First-principles data

| formula | space group | functional | remark | result |
|---|---|---|---|---|
| Sc2HgB3 (scandium mercury boride) | #164 | r2SCAN | - | energy relative to the most stable decomposition products 35 meV atom⁻¹; DOS at the Fermi level 0.45 per eV per atom |
| Rb11Cu4Nb5Te20 | P1 | r²SCAN+rVV10 | - | energy relative to the most stable decomposition products 24 meV atom⁻¹ |
| SrLa8Zr7N16 | P-1 | r2SCAN | - | energy relative to the most stable decomposition products 35 meV atom⁻¹; DOS at the Fermi level 0.25 per eV per atom |
| CsAl6O2N5 | #121 | r²SCAN+rVV10 | - | energy relative to the most stable decomposition products 109 meV atom⁻¹ |
| B7O2N5F2 | #4 | r²SCAN+rVV10 | - | energy relative to the most stable decomposition products 24 meV atom⁻¹ |
| Hg3W4S8 | R3m | r2SCAN | with spin-orbit coupling | energy relative to the most stable decomposition products 45 meV atom⁻¹ |
| calcium metatantalate | #26 | r2SCAN | - | energy relative to the most stable decomposition products 29 meV atom⁻¹ |
| PbLu5Y6O18 (lead lutetium yttrium oxide) | #6 | r2SCAN | - | energy relative to the most stable decomposition products 77 meV atom⁻¹ |
| Lu14ZrTe18 (lutetium zirconium telluride) | #1 | r²SCAN+rVV10 | - | energy relative to the most stable decomposition products 25 meV atom⁻¹; DOS at the Fermi level 0.36 per eV per atom |
| InSn4Sb | R-3m | r2SCAN | - | energy relative to the most stable decomposition products 133 meV atom⁻¹; DOS at the Fermi level 0.32 per eV per atom |
| La2CeYTi2O10 | #6 | r2SCAN | - | energy relative to the most stable decomposition products 25 meV atom⁻¹ |
| IrV3O9 (iridium vanadium oxide) | #194 | r²SCAN+U | - | energy relative to the most stable decomposition products 23 meV atom⁻¹ |